With transition-state theory with Eckart tunneling on PW6B95-D3(BJ)//ωB97X-D3(BJ), we obtain for Pt(acac)2 + SiCl4 → Pt(acac)Cl + SiCl3OC(CH3)(CHC(CH3)(O)) (gas phase) (acac: acetylacetonate) (remark: not checked against measurements) a log10 of the high-pressure-limit rate constant (cm³ molecule⁻¹ s⁻¹) at 100 °C of -31.7, a log10 of the high-pressure-limit rate constant (cm³ molecule⁻¹ s⁻¹) at 200 °C of -28.3, a log10 of the high-pressure-limit rate constant (cm³ molecule⁻¹ s⁻¹) at 300 °C of -26.0 and a log10 of the high-pressure-limit rate constant (cm³ molecule⁻¹ s⁻¹) at 400 °C of -24.3.
With transition-state theory with Eckart tunneling on r²SCAN-D4//ωB97X-D3(BJ), we obtain for the gas-phase protolysis MoOCl4 + CH3C(O)OH → MoO(CH3C(O)O)Cl3 + HCl (remark: the same calculation in ωB97M-V missed its lab check on rates; overstated, as the saddle lies below the reactants) a log10 of the high-pressure-limit rate constant (cm³ molecule⁻¹ s⁻¹) at 100 °C of -13.0, a log10 of the high-pressure-limit rate constant (cm³ molecule⁻¹ s⁻¹) at 200 °C of -13.3, a log10 of the high-pressure-limit rate constant (cm³ molecule⁻¹ s⁻¹) at 300 °C of -13.5 and a log10 of the high-pressure-limit rate constant (cm³ molecule⁻¹ s⁻¹) at 400 °C of -13.6.
Calculations on the gas-phase protolysis TaH2F3 + H2 → TaH3F2 + HF with transition-state theory with Eckart tunneling on PW6B95-D3(BJ)//ωB97X-D3(BJ) (remark: the same calculation in ωB97M-V missed its lab check on rates) yield a log10 of the high-pressure-limit rate constant (cm³ molecule⁻¹ s⁻¹) at 100 °C of -32.2, a log10 of the high-pressure-limit rate constant (cm³ molecule⁻¹ s⁻¹) at 200 °C of -27.9, a log10 of the high-pressure-limit rate constant (cm³ molecule⁻¹ s⁻¹) at 300 °C of -25.1 and a log10 of the high-pressure-limit rate constant (cm³ molecule⁻¹ s⁻¹) at 400 °C of -23.1.
Calculations on the protolytic ligand substitution of AlH(CH3)2(g) with CH3CH(CH3)OH(g) that produces Al(CH3CH(CH3)O)(CH3)2(g) and releases H2(g) with transition-state theory with Eckart tunneling on PBE0-D3(BJ)//ωB97X-D3(BJ) (remark: the same calculation in ωB97M-V missed its lab check on rates; overstated, as the saddle lies below the reactants) yield a log10 of the high-pressure-limit rate constant (cm³ molecule⁻¹ s⁻¹) at 100 °C of -9.8, a log10 of the high-pressure-limit rate constant (cm³ molecule⁻¹ s⁻¹) at 200 °C of -10.9, a log10 of the high-pressure-limit rate constant (cm³ molecule⁻¹ s⁻¹) at 300 °C of -11.6 and a log10 of the high-pressure-limit rate constant (cm³ molecule⁻¹ s⁻¹) at 400 °C of -12.1.
With transition-state theory with Eckart tunneling on r²SCAN-D4//ωB97X-D3(BJ), we obtain for PtCl2(CO)2 + H2S → PtH(SH)Cl2(CO)2 (gas phase, oxidative addition) (remark: the same calculation in ωB97M-V missed its lab check on rates; may be far slower at low pressure) a log10 of the high-pressure-limit rate constant (cm³ molecule⁻¹ s⁻¹) at 100 °C of -33.4, a log10 of the high-pressure-limit rate constant (cm³ molecule⁻¹ s⁻¹) at 200 °C of -29.2, a log10 of the high-pressure-limit rate constant (cm³ molecule⁻¹ s⁻¹) at 300 °C of -26.4 and a log10 of the high-pressure-limit rate constant (cm³ molecule⁻¹ s⁻¹) at 400 °C of -24.4.
With transition-state theory with Eckart tunneling on PBE0-D3(BJ)//ωB97X-D3(BJ), we obtain for the gas-phase conversion of Al(CH3)ClI to AlClI2 via protonolysis by HI with release of CH4 (remark: the same calculation in ωB97M-V missed its lab check on rates) a log10 of the high-pressure-limit rate constant (cm³ molecule⁻¹ s⁻¹) at 100 °C of -15.2, a log10 of the high-pressure-limit rate constant (cm³ molecule⁻¹ s⁻¹) at 200 °C of -15.0, a log10 of the high-pressure-limit rate constant (cm³ molecule⁻¹ s⁻¹) at 300 °C of -14.8 and a log10 of the high-pressure-limit rate constant (cm³ molecule⁻¹ s⁻¹) at 400 °C of -14.6.
With transition-state theory with Eckart tunneling on r²SCAN-D4//ωB97X-D3(BJ), we obtain for the gas-phase conversion of SiH2IN(CH3)2 to SiHI2N(CH3)2 via protonolysis by HI with release of H2 (remark: the same calculation in ωB97M-V missed its lab check on rates) a log10 of the high-pressure-limit rate constant (cm³ molecule⁻¹ s⁻¹) at 100 °C of -29.1, a log10 of the high-pressure-limit rate constant (cm³ molecule⁻¹ s⁻¹) at 200 °C of -25.7, a log10 of the high-pressure-limit rate constant (cm³ molecule⁻¹ s⁻¹) at 300 °C of -23.4 and a log10 of the high-pressure-limit rate constant (cm³ molecule⁻¹ s⁻¹) at 400 °C of -21.8.
With transition-state theory with Eckart tunneling on r²SCAN-D4//ωB97X-D3(BJ) (ωB97X-V for some structures), we obtain for the gas-phase silylation Ni(dmap)2 + SiH2Cl2 → Ni(SiHCl2)(dmap) + Hdmap (Hdmap: 1-dimethylamino-2-propanol, dmap: 1-dimethylamino-2-propoxide) (remark: not checked against measurements; needs a change of spin, so may be far slower; another path, which needs no crossing of spins, may set the rate) a log10 k_HPL (triplet pathway, T = 100 °C, k in cm³/molecule/s) of -25.2, a log10 k_HPL (triplet pathway, T = 200 °C, k in cm³/molecule/s) of -23.0, a log10 k_HPL (triplet pathway, T = 300 °C, k in cm³/molecule/s) of -21.5 and a log10 k_HPL (triplet pathway, T = 400 °C, k in cm³/molecule/s) of -20.5.
Calculations on the gas-phase protolysis GeCl3OCH3 + CH3OH → GeCl2(OCH3)2 + HCl with transition-state theory with Eckart tunneling on PW6B95-D3(BJ)//ωB97X-D3(BJ) (remark: the same calculation in ωB97M-V missed its lab check on rates) yield a log10 of the high-pressure-limit rate constant (cm³ molecule⁻¹ s⁻¹) at 100 °C of -24.1, a log10 of the high-pressure-limit rate constant (cm³ molecule⁻¹ s⁻¹) at 200 °C of -22.2, a log10 of the high-pressure-limit rate constant (cm³ molecule⁻¹ s⁻¹) at 300 °C of -20.9 and a log10 of the high-pressure-limit rate constant (cm³ molecule⁻¹ s⁻¹) at 400 °C of -20.0.
Calculations on MoO2Br2 + GeH4 → MoH(O)2Br + GeH3Br (gas-phase ligand exchange) with transition-state theory with Eckart tunneling on PW6B95-D3(BJ)//ωB97X-D3(BJ) (remark: not checked against measurements) yield a log10 of the high-pressure-limit rate constant (cm³ molecule⁻¹ s⁻¹) at 100 °C of -29.8, a log10 of the high-pressure-limit rate constant (cm³ molecule⁻¹ s⁻¹) at 200 °C of -26.3, a log10 of the high-pressure-limit rate constant (cm³ molecule⁻¹ s⁻¹) at 300 °C of -24.0 and a log10 of the high-pressure-limit rate constant (cm³ molecule⁻¹ s⁻¹) at 400 °C of -22.4.
With transition-state theory with Eckart tunneling on PBE0-D3(BJ)//ωB97X-D3(BJ), we obtain for the gas-phase ligand exchange RhH(CO)4 + Ga(CH3)3 → Rh(CH3)(CO)4 + GaH(CH3)2 (remark: not checked against measurements; a far lower saddle may exist) a log10 of the high-pressure-limit rate constant (cm³ molecule⁻¹ s⁻¹) at 100 °C of -39.9, a log10 of the high-pressure-limit rate constant (cm³ molecule⁻¹ s⁻¹) at 200 °C of -34.6, a log10 of the high-pressure-limit rate constant (cm³ molecule⁻¹ s⁻¹) at 300 °C of -31.2 and a log10 of the high-pressure-limit rate constant (cm³ molecule⁻¹ s⁻¹) at 400 °C of -28.7.
With transition-state theory with Eckart tunneling on PBE0-D3(BJ)//ωB97X-D3(BJ), we obtain for the gas-phase insertion TaH3Cp2 + SiCl2 → TaH2(SiHCl2)Cp2 (remark: the same calculation in ωB97M-V missed its lab check on rates; overstated, as the saddle lies below the reactants; may be far slower at low pressure) a log10 of the high-pressure-limit rate constant (cm³ molecule⁻¹ s⁻¹) at 100 °C of -9.6, a log10 of the high-pressure-limit rate constant (cm³ molecule⁻¹ s⁻¹) at 200 °C of -9.6, a log10 of the high-pressure-limit rate constant (cm³ molecule⁻¹ s⁻¹) at 300 °C of -9.8 and a log10 of the high-pressure-limit rate constant (cm³ molecule⁻¹ s⁻¹) at 400 °C of -10.4.
With transition-state theory with Eckart tunneling on ωB97M-V//ωB97X-D3(BJ), we obtain for the gas-phase reaction Hf(CH3O)(MeCp)2(CH3) + SiH(NH2)3 → HfH(MeCp)2(CH3) + Si(NH2)3(OCH3) (second reactant: a molecular model of a hydride on nitride; surface modeled: silicon nitride) (remark: not checked against measurements; part of the path wasn't followed, so the barrier may be higher) a log10 of the high-pressure-limit rate constant (cm³ molecule⁻¹ s⁻¹) at 100 °C of -19.0, a log10 of the high-pressure-limit rate constant (cm³ molecule⁻¹ s⁻¹) at 200 °C of -18.5, a log10 of the high-pressure-limit rate constant (cm³ molecule⁻¹ s⁻¹) at 300 °C of -18.2 and a log10 of the high-pressure-limit rate constant (cm³ molecule⁻¹ s⁻¹) at 400 °C of -17.9.
Calculations on the gas-phase conversion of PtF6 to PtF5I via protonolysis by HI with release of HF with transition-state theory with Eckart tunneling on ωB97M-V//ωB97X-D3(BJ) (remark: this method missed its lab check on rates; in ωB97M-V at 300 °C it's limited by collisions, so only an upper bound; one step's saddle wasn't found in DFT; overstated, as the saddle lies below the reactants; strong spin-orbit coupling is left out) yield a log10 of the high-pressure-limit rate constant (cm³ molecule⁻¹ s⁻¹) at 100 °C of -9.6, a log10 of the high-pressure-limit rate constant (cm³ molecule⁻¹ s⁻¹) at 200 °C of -9.6, a log10 of the high-pressure-limit rate constant (cm³ molecule⁻¹ s⁻¹) at 300 °C of -9.5 and a log10 of the high-pressure-limit rate constant (cm³ molecule⁻¹ s⁻¹) at 400 °C of -9.5.
With transition-state theory with Eckart tunneling on PBE0-D3(BJ)//ωB97X-D3(BJ), we obtain for the gas-phase protolysis Rh(hfac)(CO)2 + HI → RhI(CO)2 + Hhfac (Hhfac: hexafluoroacetylacetone (enol), hfac: hexafluoroacetylacetonate) (remark: the same calculation in ωB97M-V missed its lab check on rates) a log10 of the high-pressure-limit rate constant (cm³ molecule⁻¹ s⁻¹) at 100 °C of -21.1, a log10 of the high-pressure-limit rate constant (cm³ molecule⁻¹ s⁻¹) at 200 °C of -19.3, a log10 of the high-pressure-limit rate constant (cm³ molecule⁻¹ s⁻¹) at 300 °C of -18.1 and a log10 of the high-pressure-limit rate constant (cm³ molecule⁻¹ s⁻¹) at 400 °C of -17.2.
Calculations on the gas-phase conversion of TiCl4 to Ti(PH2)Cl3 via protonolysis by PH3 with release of HCl with transition-state theory with Eckart tunneling on CCSD(T)//ωB97X-D3(BJ) (remark: the same calculation in ωB97M-V missed its lab check on rates; its basis overbinds saddles with such heavy atoms, so the barrier is probably too low) yield a log10 of the high-pressure-limit rate constant (cm³ molecule⁻¹ s⁻¹) at 100 °C of -35.0, a log10 of the high-pressure-limit rate constant (cm³ molecule⁻¹ s⁻¹) at 200 °C of -30.3, a log10 of the high-pressure-limit rate constant (cm³ molecule⁻¹ s⁻¹) at 300 °C of -27.1 and a log10 of the high-pressure-limit rate constant (cm³ molecule⁻¹ s⁻¹) at 400 °C of -24.9.
With transition-state theory with Eckart tunneling on ωB97M-V//ωB97X-D3(BJ), we obtain for the gas-phase oxidative addition Pt(CH3)2(cod) + Cl2 → Pt(CH3)2(cod)Cl2 (cod: 1,5-cyclooctadiene) (remark: this method missed its lab check on rates; may be far slower at low pressure) a log10 of the high-pressure-limit rate constant (cm³ molecule⁻¹ s⁻¹) at 100 °C of -28.8, a log10 of the high-pressure-limit rate constant (cm³ molecule⁻¹ s⁻¹) at 200 °C of -25.6, a log10 of the high-pressure-limit rate constant (cm³ molecule⁻¹ s⁻¹) at 300 °C of -23.5 and a log10 of the high-pressure-limit rate constant (cm³ molecule⁻¹ s⁻¹) at 400 °C of -22.0.
With transition-state theory with Eckart tunneling on r²SCAN-D4//ωB97X-D3(BJ), we obtain for SiHCl3 + SiF4 → SiCl3F + SiHF3 (gas-phase ligand exchange) (remark: not checked against measurements) a log10 of the high-pressure-limit rate constant (cm³ molecule⁻¹ s⁻¹) at 100 °C of -39.5, a log10 of the high-pressure-limit rate constant (cm³ molecule⁻¹ s⁻¹) at 200 °C of -34.2, a log10 of the high-pressure-limit rate constant (cm³ molecule⁻¹ s⁻¹) at 300 °C of -30.7 and a log10 of the high-pressure-limit rate constant (cm³ molecule⁻¹ s⁻¹) at 400 °C of -28.2.
Calculations on W(CH3)3F3 + Al(CH3)3 → W(CH3)4F2 + Al(CH3)2F (gas-phase ligand exchange) with transition-state theory with Eckart tunneling on PBE0-D3(BJ)//ωB97X-D3(BJ) (remark: not checked against measurements; overstated, as the saddle lies below the reactants) yield a log10 of the high-pressure-limit rate constant (cm³ molecule⁻¹ s⁻¹) at 100 °C of -11.1, a log10 of the high-pressure-limit rate constant (cm³ molecule⁻¹ s⁻¹) at 200 °C of -12.2, a log10 of the high-pressure-limit rate constant (cm³ molecule⁻¹ s⁻¹) at 300 °C of -12.8 and a log10 of the high-pressure-limit rate constant (cm³ molecule⁻¹ s⁻¹) at 400 °C of -13.3.
Calculations on the vapor-phase oxidative addition reaction between Rh(acac)(CO) and H2S yielding RhH(acac)(SH)(CO) (acac: acetylacetonate) with transition-state theory with Eckart tunneling on PBE0-D3(BJ)//ωB97X-D3(BJ) (remark: the same calculation in ωB97M-V missed its lab check on rates; in ωB97M-V at 300 °C it's limited by collisions, so only an upper bound; overstated, as the saddle lies below the reactants; may be far slower at low pressure) yield a log10 of the high-pressure-limit rate constant (cm³ molecule⁻¹ s⁻¹) at 100 °C of -9.4, a log10 of the high-pressure-limit rate constant (cm³ molecule⁻¹ s⁻¹) at 200 °C of -9.3, a log10 of the high-pressure-limit rate constant (cm³ molecule⁻¹ s⁻¹) at 300 °C of -9.3 and a log10 of the high-pressure-limit rate constant (cm³ molecule⁻¹ s⁻¹) at 400 °C of -9.3.
With transition-state theory with Eckart tunneling on PW6B95-D3(BJ)//ωB97X-D3(BJ), we obtain for the gas-phase ligand exchange Sc(acac)3 + BH3 → ScH(acac)2 + BH2OC(CH3)(CHC(CH3)(O)) (acac: acetylacetonate) (remark: not checked against measurements) a log10 of the high-pressure-limit rate constant (cm³ molecule⁻¹ s⁻¹) at 100 °C of -27.4, a log10 of the high-pressure-limit rate constant (cm³ molecule⁻¹ s⁻¹) at 200 °C of -24.6, a log10 of the high-pressure-limit rate constant (cm³ molecule⁻¹ s⁻¹) at 300 °C of -22.8 and a log10 of the high-pressure-limit rate constant (cm³ molecule⁻¹ s⁻¹) at 400 °C of -21.4.
With transition-state theory with Eckart tunneling on PBE0-D3(BJ)//ωB97X-D3(BJ), we obtain for the gas-phase abstraction Ir(EtCp)(CO)2 + Cl → Ir(cyclo[C(CH2CH2)CHCHCHCH])(CO)2 + HCl (remark: not checked against measurements; the pair may be trapped as a complex) a log10 of the high-pressure-limit rate constant (cm³ molecule⁻¹ s⁻¹) at 100 °C of -9.4, a log10 of the high-pressure-limit rate constant (cm³ molecule⁻¹ s⁻¹) at 200 °C of -9.4, a log10 of the high-pressure-limit rate constant (cm³ molecule⁻¹ s⁻¹) at 300 °C of -9.6 and a log10 of the high-pressure-limit rate constant (cm³ molecule⁻¹ s⁻¹) at 400 °C of -9.8.
With transition-state theory with Eckart tunneling on PW6B95-D3(BJ)//ωB97X-D3(BJ), we obtain for the gas-phase conversion of Al(C2H5)(OH)2 to Al(OH)3 via protonolysis by H2O with release of C2H6 (remark: the same calculation in ωB97M-V missed its lab check on rates) a log10 of the high-pressure-limit rate constant (cm³ molecule⁻¹ s⁻¹) at 100 °C of -13.4, a log10 of the high-pressure-limit rate constant (cm³ molecule⁻¹ s⁻¹) at 200 °C of -13.4, a log10 of the high-pressure-limit rate constant (cm³ molecule⁻¹ s⁻¹) at 300 °C of -13.3 and a log10 of the high-pressure-limit rate constant (cm³ molecule⁻¹ s⁻¹) at 400 °C of -13.2.
Calculations on the gas-phase protolysis SiF3OCH3 + CH3OH → SiF2(OCH3)2 + HF with transition-state theory with Eckart tunneling on PBE0-D3(BJ)//ωB97X-D3(BJ) (remark: the same calculation in ωB97M-V missed its lab check on rates) yield a log10 of the high-pressure-limit rate constant (cm³ molecule⁻¹ s⁻¹) at 100 °C of -25.8, a log10 of the high-pressure-limit rate constant (cm³ molecule⁻¹ s⁻¹) at 200 °C of -23.5, a log10 of the high-pressure-limit rate constant (cm³ molecule⁻¹ s⁻¹) at 300 °C of -22.0 and a log10 of the high-pressure-limit rate constant (cm³ molecule⁻¹ s⁻¹) at 400 °C of -20.9.
With transition-state theory with Eckart tunneling on PBE0-D3(BJ)//ωB97X-D3(BJ), we obtain for the gas-phase protolysis RuO(OH)F3 + H2O → RuO(OH)2F2 + HF (remark: the same calculation in ωB97M-V missed its lab check on rates) a log10 of the high-pressure-limit rate constant (cm³ molecule⁻¹ s⁻¹) at 100 °C of -15.8, a log10 of the high-pressure-limit rate constant (cm³ molecule⁻¹ s⁻¹) at 200 °C of -15.5, a log10 of the high-pressure-limit rate constant (cm³ molecule⁻¹ s⁻¹) at 300 °C of -15.2 and a log10 of the high-pressure-limit rate constant (cm³ molecule⁻¹ s⁻¹) at 400 °C of -15.0.
With transition-state theory with Eckart tunneling on PBE0-D3(BJ)//ωB97X-D3(BJ), we obtain for the gas-phase protolysis MoO2(acac)2 + HCOOH → MoO2(HCOO)(acac) + Hacac (Hacac: acetylacetone (enol), acac: acetylacetonate) (remark: the same calculation in ωB97M-V missed its lab check on rates; overstated, as the saddle lies below the reactants) a log10 of the high-pressure-limit rate constant (cm³ molecule⁻¹ s⁻¹) at 100 °C of -13.6, a log10 of the high-pressure-limit rate constant (cm³ molecule⁻¹ s⁻¹) at 200 °C of -13.9, a log10 of the high-pressure-limit rate constant (cm³ molecule⁻¹ s⁻¹) at 300 °C of -14.1 and a log10 of the high-pressure-limit rate constant (cm³ molecule⁻¹ s⁻¹) at 400 °C of -14.2.
Calculations on the gas-phase protolysis Ta(CH3O)2(NH2)3 + NH3 → Ta(CH3O)(NH2)4 + CH3OH with transition-state theory with Eckart tunneling on PW6B95-D3(BJ)//ωB97X-D3(BJ) (remark: the same calculation in ωB97M-V missed its lab check on rates) yield a log10 of the high-pressure-limit rate constant (cm³ molecule⁻¹ s⁻¹) at 100 °C of -22.4, a log10 of the high-pressure-limit rate constant (cm³ molecule⁻¹ s⁻¹) at 200 °C of -20.7, a log10 of the high-pressure-limit rate constant (cm³ molecule⁻¹ s⁻¹) at 300 °C of -19.5 and a log10 of the high-pressure-limit rate constant (cm³ molecule⁻¹ s⁻¹) at 400 °C of -18.6.
Calculations on the gas-phase conversion of SiBr4 to PH2SiBr3 via protonolysis by PH3 with release of HBr with transition-state theory with Eckart tunneling on PW6B95-D3(BJ)//ωB97X-D3(BJ) (remark: the same calculation in ωB97M-V missed its lab check on rates) yield a log10 of the high-pressure-limit rate constant (cm³ molecule⁻¹ s⁻¹) at 100 °C of -32.8, a log10 of the high-pressure-limit rate constant (cm³ molecule⁻¹ s⁻¹) at 200 °C of -28.6, a log10 of the high-pressure-limit rate constant (cm³ molecule⁻¹ s⁻¹) at 300 °C of -25.9 and a log10 of the high-pressure-limit rate constant (cm³ molecule⁻¹ s⁻¹) at 400 °C of -24.0.
Calculations on the gas-phase conversion of Ta(CH3)Cl4 to TaCl5 via protonolysis by HCl with release of CH4 with transition-state theory with Eckart tunneling on PW6B95-D3(BJ)//ωB97X-D3(BJ) (remark: the same calculation in ωB97M-V missed its lab check on rates) yield a log10 of the high-pressure-limit rate constant (cm³ molecule⁻¹ s⁻¹) at 100 °C of -17.9, a log10 of the high-pressure-limit rate constant (cm³ molecule⁻¹ s⁻¹) at 200 °C of -17.0, a log10 of the high-pressure-limit rate constant (cm³ molecule⁻¹ s⁻¹) at 300 °C of -16.3 and a log10 of the high-pressure-limit rate constant (cm³ molecule⁻¹ s⁻¹) at 400 °C of -15.9.
Calculations on the gas-phase oxidative addition WCp2 + SiH2Cl2 → W(SiH2Cl)Cp2Cl with transition-state theory with Eckart tunneling on PW6B95-D3(BJ)//ωB97X-D3(BJ) (remark: the same calculation in ωB97M-V missed its lab check on rates; needs a change of spin, so may be far slower; overstated, as the saddle lies below the reactants; may be far slower at low pressure; strong spin-orbit coupling is left out) yield a log10 k_HPL (triplet pathway, T = 100 °C, k in cm³/molecule/s) of -14.1, a log10 k_HPL (triplet pathway, T = 200 °C, k in cm³/molecule/s) of -14.3, a log10 k_HPL (triplet pathway, T = 300 °C, k in cm³/molecule/s) of -14.4 and a log10 k_HPL (triplet pathway, T = 400 °C, k in cm³/molecule/s) of -14.4.
Calculations on the gas-phase addition WOF4 + Si2H6 → W(SiH3O)(SiH3)F4 with transition-state theory with Eckart tunneling on CCSD(T)//ωB97X-D3(BJ) (ωB97X-V for some structures) (remark: not checked against measurements; may be far slower at low pressure; its basis overbinds saddles with such heavy atoms, so the barrier is probably too low) yield a log10 of the high-pressure-limit rate constant (cm³ molecule⁻¹ s⁻¹) at 100 °C of -38.4, a log10 of the high-pressure-limit rate constant (cm³ molecule⁻¹ s⁻¹) at 200 °C of -33.3, a log10 of the high-pressure-limit rate constant (cm³ molecule⁻¹ s⁻¹) at 300 °C of -30.0 and a log10 of the high-pressure-limit rate constant (cm³ molecule⁻¹ s⁻¹) at 400 °C of -27.6.
Calculations on the gas-phase ligand exchange MoO2I2 + Al(N(CH3)2)3 → MoO2(N(CH3)2)I + Al(N(CH3)2)2I with transition-state theory with Eckart tunneling on r²SCAN-D4//ωB97X-D3(BJ) (remark: not checked against measurements; overstated, as the saddle lies below the reactants; the pair may be trapped as a complex) yield a log10 of the high-pressure-limit rate constant (cm³ molecule⁻¹ s⁻¹) at 100 °C of -12.4, a log10 of the high-pressure-limit rate constant (cm³ molecule⁻¹ s⁻¹) at 200 °C of -13.4, a log10 of the high-pressure-limit rate constant (cm³ molecule⁻¹ s⁻¹) at 300 °C of -14.0 and a log10 of the high-pressure-limit rate constant (cm³ molecule⁻¹ s⁻¹) at 400 °C of -14.4.